DFT results

Calculations on CO2* → CO* + O* on the Si-terminated Mo5Si3(110) surface with r2SCAN+rVV10//rev-vdW-DF2 (remark: not checked against measurements) yield a ΔEr (each adsorbed species calculated separately) of -1.47 eV.
With LC-ωPBE-D3(BJ)/SMD//B3LYP-D4, we obtain for the aqueous cleavage of the Hf-O bond of Hf(OH)3-OZr(OH)3 (a cluster model of doped or mixed HfO2) by acid hydrolysis with H3O⁺ (3 further explicit waters, etchant at 1 mol/L, hydrolysis) (remark: this method missed its lab check; includes the metal's uptake of water; the metal may hold too few waters; forms with a further bridge, which can be much lower, were left out) a reactant-complex free energy at 25 °C, referenced to the free reactants of -94.1 kJ mol⁻¹, a ΔGTS relative to the free reactants for Hf–O bond scission at 25 °C of -33.9 kJ mol⁻¹ and a G_rel of the product complex (25 °C, reference: infinitely separated reactants) of -79.1 kJ mol⁻¹.
Calculations on the reaction O-H* + Si(nPr)(OMe)3 → O-Si(nPr)(OMe)2* + MeOH (Si(nPr)(OMe)3 = trimethoxy(propyl)silane) on a-TiO2 with a surface OH coverage of 4.1 per nm² (1.46 nm² cell) with ωB97M-V//r2SCAN+rVV10 (remark: r2SCAN+rVV10 missed its lab check on barriers; one patch of a glass that a learned potential made; the saddle covers only part of the step; the saddle may be that of another motion) yield a ΔE‡ (from the adsorbed state) of 0.53 eV and a ΔETS (vs. separated reactants) of -0.89 eV.
With RPBE//rev-vdW-DF2, we obtain for SiCl2F on the Mo/Si-terminated (110) surface of tetragonal MoSi2 (remark: the same calculation in rev-vdW-DF2 missed its lab check) a ΔEf [HF(g)/SiH4(g)/HCl(g)/H2(g) reference] of -2.96 eV.
With a collision-limit estimate on ωB97M-V//PBE0-D3(BJ), we obtain for the gas-phase reaction NbOCl3 → NbOCl2 + Cl (remark: not checked against measurements) a log10(k∞,max/s⁻¹) at 200 °C of -29.6, a log10(k∞,max/s⁻¹) at 300 °C of -21.4 and a log10(k∞,max/s⁻¹) at 400 °C of -15.6.
With RPBE on r2SCAN geometries, we obtain for Ca substituting for Ag at the unstable stacking fault for 1/6[11-2] slip on (111) in Ag (space group #225) (remark: not checked against measurements) an E_seg at the site nearest the fault plane, negative for binding of -0.078 eV.
Calculations on the reaction HfCp(NMe2)3 → Hf(C5H5)(NMe2)2* + NMe2* (HfCp(NMe2)3 = (cyclopentadienyl)tris(dimethylamido)hafnium) at a full inhibitor layer of 2,2,6,6-tetramethyl-3,5-heptanedione (enol) (bound by Hthd → C11H19O2* + ½ H2; 1.3 per nm²) on bare Cu(111) (1.48 nm² cell) with rev-vdW-DF2//r2SCAN+rVV10 (remark: not checked against measurements; the inhibitors move aside, over an unknown barrier) yield a ΔEr for forming the adsorbed products from the non-interacting reactants of 1.38 eV.
Calculations on Y-doped monoclinic ZrO2 (P21/c) with Y on 6.25% of cation sites and charge-compensating vacancies on 1.56% of O sites (clamped to the polar phase's (111) plane at +2% biaxial strain, in its own lowest orientation, one quasi-random Zr30Y2O63 cell) with r2SCAN+rVV10 yield a cell volume normalized per cation site of 34.33 Å³ and a (σxx + σyy)/2 with z along the plane normal, tensile positive of -2.2 GPa.
With r2SCAN ΔSCF on HSE06 geometries, we obtain for a Si atom (bonded to 1 H at 1.47 Å, 1 O at 1.66 Å and 2 Si at 2.37 to 2.38 Å; bonded to the added H; 2.6 Å into the Si from the interface) at a regular Si-Si bond with added H and OH (charge 0; 0.6 Å into the Si from the interface) in a stack of SiO2 on Si(001) (model 2) (remark: atoms' shifts narrowly missed their lab check; one small model of the interface; the frozen core made Si's shifts 12% too large in test molecules) a Si 2p binding energy minus its mean over interior atoms of the silicon without the defect of 1.03 eV.
With DD-r2SCAN, we obtain for a N–N defect pair (N_O–N_O) in hexagonal La2O3 (space group #164) (in its lowest form at each charge) (remark: the pair may not be bound; not checked against measurements) a relaxation volume in charge state -2 with the Fermi level at the valence band maximum of 7.4 Å³, a relaxation volume for q = -2, EF at the CBM of 6.4 Å³, a slope of defect formation energy vs. (001) biaxial tensile strain, charge state -2, Fermi level at VBM of -166 meV/%, a strain derivative of the defect formation energy for uniaxial stress along [100] (tensile strain positive), charge state -2, EF at the VBM, minimum over defect orientations of -36 meV/% and a max. dE_f/dε over orientations (uniaxial stress ∥ [100], tensile ε > 0, q = -2, EF = E_VBM) of -30 meV/%.
Calculations on HfCp2Me2 adsorbed on amorphous SiO2 with 4.1 Si-CH3 per nm² (coverage 0.69 per nm², intact) with r2SCAN+rVV10 (remark: one small patch, and a learned potential made the glass) yield an adsorbate charge state from Bader charge analysis (net charge, electron gain negative) of 0.00 e and a change in vacuum level on adsorption of 0.37 eV.
With ωB97M-V//ωB97X-D3(BJ), we obtain for dissociative electron capture by gaseous MoF2 to give MoF + F⁻ (remark: not checked against measurements) a thermochemical onset at 0 K of 1.92 eV.
With HSE06 on r2SCAN+rVV10 geometries, we obtain for anatase TiO2 with 2 Bi for Ti and 1 O vacancy in 16 formula units (lowest arrangement found, stress-free, space group P-1) (remark: not checked against measurements; the anatase cell is partly reconstructed) a calculated bandgap of 3.06 eV.
With r2SCAN with half a core hole, we obtain for an O atom (neighbours Ga at 1.87 Å (which has 4 O), Zn at 1.94 Å (4 O), In at 2.12 Å (5 O)) in amorphous In-Ga-Zn oxide (In:Ga:Zn = 1:3:6) (defect-free, quenched sample 1, 1 eV broadening, energy scale calibrated to ZnO's measured peak) (remark: not checked against measurements; a learned potential made the glass) a X-ray absorption cross-section σ at O K-edge peak 1 of 3 of 1.01 Mb, a X-ray absorption cross-section σ at the 2nd of 3 O K-edge peaks of 0.73 Mb and an O K-edge XANES peak cross-section (peak 3 of 3) of 0.66 Mb.
With HSE06 at r2SCAN's lattice, we obtain for Zn on Si's site next to interstitial O in diamond cubic Si (space group Fd-3m) (charge 0, C2v symmetry, local vibrational mode: the only one) a harmonic vibrational frequency (64-site supercell, single k-point) of 765 1/cm.
Calculations on dissolved Co in TaN (space group P-6m2) (rich limits set by the pure elements or spontaneous vacancies, ignoring other compounds) with PBEsol on r2SCAN geometries (remark: not checked against measurements) yield an activation energy for interstitial diffusion at equilibrium under Ta-rich conditions, referenced to the most stable site of 7.15 eV and an activation energy for interstitial diffusion at equilibrium under N-rich conditions, referenced to the most stable site of 9.82 eV.